When the (110) β-Sn surface (d_slab = 12.6 Å) is calculated with GGA-PBE, the mean NN distance is 3.050 Å, the height difference between the highest and lowest nuclei in the film is 10.52 Å and the minimum interatomic distance is 3.028 Å.
When the (010) MgCd2S3 surface (Imm2) (d_slab = 18.4 Å) is calculated with r²SCAN, the mean NN distance is 2.466 Å, the height difference between the highest and lowest nuclei in the film is 16.57 Å and the minimum interatomic distance is 2.421 Å.
We ran GGA-PBEsol on the (11-20) AlInO3 surface (R3c) (d_slab = 7.7 Å) and found that its mean NN distance is 1.906 Å, its height difference between the highest and lowest nuclei in the film is 6.998 Å and its minimum interatomic distance is 1.802 Å.
When the (101) surface of CuO (P42/mmc) (7.6 Å film) is calculated with GGA-PBEsol, the mean NN distance is 1.855 Å, the height difference between the highest and lowest nuclei in the film is 6.073 Å and the minimum interatomic distance is 1.820 Å.
When a sheet of BiTeCl (P63mc) (2 layers) is calculated with PBE+D3(BJ), the mean NN distance is 2.967 Å, the thickness t measured between outermost atomic centres is 9.697 Å and the mean spacing of neighbouring layers is 6.292 Å.
We ran GGA-PBE on the (10-11) Li6TeO6 surface (R-3) (d_slab = 10.0 Å) and found that its mean NN distance is 1.924 Å, its height difference between the highest and lowest nuclei in the film is 8.577 Å and its minimum interatomic distance is 1.853 Å.
When the (001) surface of In2O3 (C2/m) (6.6 Å film) is calculated with GGA-PBEsol, the mean NN distance is 2.149 Å, the height difference between the highest and lowest nuclei in the film is 4.455 Å and the minimum interatomic distance is 2.101 Å.
When the (10-10) δ-AuSn surface (P6_3/mmc) (d_slab = 15.3 Å) is calculated with GGA-PBE, the mean NN distance is 2.844 Å, the height difference between the highest and lowest nuclei in the film is 13.60 Å and the minimum interatomic distance is 2.804 Å.
We ran PBE+D3(BJ) on a 2D sheet of TiSnSe4 (P2/m) (4-layer slab) and found that its mean NN distance is 2.593 Å, its thickness t measured between outermost atomic centres is 21.01 Å and its mean spacing of neighbouring layers is 5.945 Å.
We ran PBE+D3(BJ) on a 2D sheet of TiSn2S6 (C2/m) (2-layer slab) and found that its mean NN distance is 2.499 Å, its thickness t measured between outermost atomic centres is 8.832 Å and its mean spacing of neighbouring layers is 5.752 Å.
When the (010) surface of GeSiO4 (Cmmm) (12.3 Å film) is calculated with r²SCAN, the mean NN distance is 1.790 Å, the height difference between the highest and lowest nuclei in the film is 11.58 Å and the minimum interatomic distance is 1.690 Å.
When the (001) surface of NiAl2 (Immm) (4.0 Å film) is calculated with GGA-PBE, the mean NN distance is 2.613 Å, the height difference between the highest and lowest nuclei in the film is 2.638 Å and the minimum interatomic distance is 2.613 Å.